Computed values

ZrO2:Ti (3.12 cat%) in the monoclinic P21/c phase (fully relaxed, single Zr31TiO64 SQS) was studied in r²SCAN+rVV10, where its density equals 5.805 g/cm³ and its effective polar phonon frequency equals 345 cm-1.

the RhO(acac)/Rh(111) adsorption system (acac: acetylacetonate) was studied in RPBE//rev-vdW-DF2 (remark: the same calculation in rev-vdW-DF2 missed its lab check), where its formation energy (against Rh(s), CH4(g), H2O(g) and H2(g)) equals 8.02 eV.

An O atom (bonded to 2 In and 2 Zn at 1.98 to 2.16 Å) in amorphous In-Zn oxide (In:Zn = 1:1) (defect-free, quenched sample 2) was studied in HSE06 on r²SCAN geometries (remark: such values missed their lab check; a learned potential made the glass), where its quadrupole coupling C_Q of ¹⁷O equals 1.84 MHz.

Mg-doped polar orthorhombic ZrO2 (Pca2₁) with Mg on 3.12% of cation sites and charge-compensating vacancies on 1.56% of O sites (coherently strained (001) film, -2% biaxial, disorder represented by one Zr31MgO63 quasirandom cell, single ferroelectric domain, 1-axis long, 3-axis parallel to the fluorite-referenced polarization) was studied in LDA (remark: not checked against measurements; functionals disagree widely), where its piezoelectric constant d33,f of a clamped film (along its normal) equals -2.30 pm/V.

Within r²SCAN on HSE06 geometries, N on Si's site next to a vacancy of Si in diamond cubic Si (space group Fd-3m) (charge 0, spin 1/2, about Cs symmetry, nucleus: N with 3 Si at 1.83 Å, part of the defect, 4.41 Å from the atom with the most spin) (remark: in a test radical the isotropic part was over 25% off the all-electron value) is found to have an isotropic ¹⁴N hyperfine coupling a of 0.62 MHz and an axial ¹⁴N hyperfine coupling b (A∥ = a + 2b) of 0.27 MHz.

SiCl4 adsorbed on bare θ-TaN(0001), ending in Ta (coverage 1.12 per nm², reacted: split into SiCl (on Ta) and 3 × Cl (on Ta), 3 Si-Cl bonds opened) was studied in vdW-DF2 (remark: the same calculation in r2SCAN+rVV10 missed its lab check; the surface is metastable, as it has a lower form; other products may be lower), where its reactive adsorption energy from the gas (negative if exothermic) equals -5.87 eV.

atomic F adsorbed on Si-terminated ZrSi2(021) (axes c < a < b) was studied in rev-vdW-DF2 (remark: this method missed its lab check on binding energies), where its harmonic free energy of adsorption at 10 Pa (200 °C) equals -4.35 eV, its harmonic free energy of adsorption at 10 Pa (300 °C) equals -4.13 eV and its harmonic free energy of adsorption at 10 Pa (400 °C) equals -3.92 eV.

wurtzite Ga0.75Sc0.25N alloyed with Gd at 8.33% of the cation sites (zero stress, one Ga32Sc12Gd4N48 SQS supercell, best unconstrained minimum-energy path found for switching 48 f.u.) was studied in r²SCAN+rVV10 (remark: 4f levels left out), where its volume per cation site (at the transition state) equals 25.43 Å³, its c/a ratio (at the transition state) equals 1.557 and its calculated band gap (at the transition state) equals 2.3 eV.

Within LAK on r²SCAN geometries, a Zn atom (bonded to 5 O at 2.01 to 2.28 Å) in amorphous In-Ga-Zn-O (In:Ga:Zn = 2:2:1) (defect-free quenched configuration #2) (remark: such values missed their lab check; a learned potential made the glass) is found to have a quadrupole coupling C_Q of ⁶⁷Zn of -14.7 MHz.

Within PBEsol, wurtzite Al0.75Sc0.25N alloyed with Ga at 16.7% of the cation sites ((0001) film, -3% biaxial strain, one Al28Sc12Ga8N48 SQS) (remark: the same calculation in r2SCAN+rVV10 missed its lab check) is found to have an electromechanical coupling kt² of 4.5 %.

the gas-phase reaction CH3N(CH3)CH2CHNCH3 → CH3NCHCH2 + N(CH3)2 was studied in a collision-limit estimate on CCSD(T)//PBE0-D3(BJ) with Lindemann falloff (remark: not checked against measurements), where its log10 of an upper bound on the rate constant in s⁻¹ (300 °C, in 100 Pa of N2) equals -5.8.

Within CCSD(T)//PBE0-D3(BJ), the gas-phase reaction [BH2(NMe2)]2 → 2 BH2(NMe2) (remark: not checked against measurements) is found to have a dissociation enthalpy at 298 K of 83.5 kJ/mol.

Within LDA on r²SCAN+rVV10 geometries, a Pca2_1 HfO2 (001) slab in vacuum (6 cation layers) (polar axis ∥ c, 1×2 cell (52 Å²), per cell: 2 OH⁻ added on the (+) face, as many H⁺ on the (−) face, 2 mid-film Hf replaced by Dy, 1 O vacancy) (remark: not checked against measurements; the doped film is only metastable; sensitive to the arrangement of H; its sign can depend on which middle layer the dopants took) is found to have a change on doping in the vacuum-level step (polarization's positive face minus polarization's negative face) of -1.39 eV.

vacancy-compensated Sr-doped ZrO2 (monoclinic, P21/c) with 6.25% Sr on cation sites and 3.12% vacancies on O sites (film constrained in plane to the (001) net of the polar phase, biaxially strained by +2%, own lowest-energy orientation, alloy modeled by one Zr30Sr2O62 SQS) was studied in r²SCAN+rVV10 (remark: the monoclinic phase is strongly distorted), where its mean Born effective charge of Sr equals 2.66 e, its mean Born effective charge of Zr equals 5.24 e and its mean Born effective charge of O equals -2.62 e.

Within transition-state theory on r²SCAN+rVV10 (no better than guessing on published processes), the initial uptake of trichloro(cyclopentadienyl)hafnium after the inhibitor (dimethylamino)trimethylsilane (100 Pa; a full layer wherever it stays) on bare Cu(111) surface relative to amorphous HfO2 with 6.7 OH nm⁻² (partial pressure of the precursor: 10 Pa) (remark: this method missed its lab check on sticking probabilities; first steps on ideal surfaces, not a film's selectivity; one patch of a glass that a learned potential made; the limits are for a further step that takes 1 s or no time; this approach missed its lab check on selectivity; uptake on HfO2 is rough) is found to have a lower limit of log10 of the uptake rate on Cu(111) over that on HfO2 (150 °C) of 2.8, a lower limit of log10 of the uptake rate on Cu(111) over that on HfO2 (250 °C) of 0.0, a upper limit of log10 of the uptake rate on Cu(111) over that on HfO2 (150 °C) of 5.7 and a upper limit of log10 of the uptake rate on Cu(111) over that on HfO2 (250 °C) of 5.7.

Within B2GP-PLYP-D3(BJ)//ωB97X-D3(BJ), the gas-phase dissociative ionization e⁻ + Ga(NHMe)3 → Ga(NHMe)2⁺ + NHMe + 2 e⁻ (remark: not checked against measurements) is found to have a thermochemical threshold energy at 0 K of 9.80 eV.

Within r²SCAN+rVV10, an unsupported (-101) nanosheet comprising 8 cationic layers of m-Hf0.5Zr0.5O2 (P21/c) (alternating Hf and Zr planes, 1 O adsorbed as peroxide on each surface per 35 Å² cell) (remark: not checked against measurements) is found to have a mean cation Bader charge in cation layer 7 (counted from the face with the higher vacuum level) of 2.66 e and a mean cation Bader charge in cation layer 8 (counted from the face with the higher vacuum level) of 2.59 e.

Within ωB97M-V without VV10//ωB97X-D3(BJ), gaseous Sn(iPr)(NMe2) (name: (dimethylamido)(isopropyl)tin) is found to have a dipole moment of 0.71 D.

Within LAK on r²SCAN geometries, an O atom (bonded to 1 In, 2 Ga and 1 Zn at 1.89 to 2.48 Å) in amorphous In-Ga-Zn oxide (In:Ga:Zn = 2:1:2) (defect-free, quenched sample 4) (remark: such values missed their lab check; a learned potential made the glass; the sign means little, as η is near 1) is found to have a quadrupole coupling C_Q of ¹⁷O of -1.52 MHz.

Within CCSD(T)//PBE0-D3(BJ), the gas-phase reaction AlBr2I → AlBrI + Br (remark: not checked against measurements) is found to have a reaction enthalpy at 298 K of 404.7 kJ/mol.

the cyclic adsorbate cyclo[CH2CH2CH2CH2CH2CH2] on a Co(0001) slab was studied in detailed balance with unit sticking on optB88-vdW//rev-vdW-DF2 (remark: the same calculation in rev-vdW-DF2 missed its lab check on binding energies), where its log10 of the desorption rate constant in s⁻¹ (200 °C) equals 8.0, its log10 of the desorption rate constant in s⁻¹ (300 °C) equals 9.2 and its log10 of the desorption rate constant in s⁻¹ (400 °C) equals 10.0.

a Si₂Ge-back-bonded Ge dangling bond near the interface of SiO2 with strain-free Si0.25Ge0.75(001) (1.4 Å into the Si0.25Ge0.75 from interface 1, total charge +1, reaction: Ge-H + H on an anion → bare Ge + H2) was studied in HISS (remark: one path at one site in one model; the reactants have a lower arrangement; the same calculation in HSE06 missed its lab check), where its energy of the initial state relative to the neutral dangling bond alone, H2 in the gas and a hole at the valence edge of Si0.25Ge0.75 equals 0.23 eV.

Within B3LYP-D4/C-PCM with no outer waters, aqueous-phase [MoO2(C6H7O7)(OH)] (distorted octahedral, singlet, ligand bound by 1 alcohol O and 2 carboxyl O, protonated at carboxyl O ×3; ligand, in any protonation state: citrate) is found to have a O-H bond length of the most positive H of 0.978 Å, a zero-point energy of 425.8 kJ/mol and a coordination number of Mo of 6.

Within HSE06 on r²SCAN+rVV10 geometries, P42/nmc tetragonal Hf0.5Zr0.5O2 containing 12.5% cerium on the metal sites (film constrained in plane to the (111) net of the polar phase, biaxially strained by +2%, own lowest-energy orientation, alloy modeled by one Hf14Zr14Ce4O64 SQS) (remark: not checked against measurements; the tetragonal cell is distorted, and is tetragonal only on average) is found to have a calculated band gap (counting any defect levels) of 3.9 eV.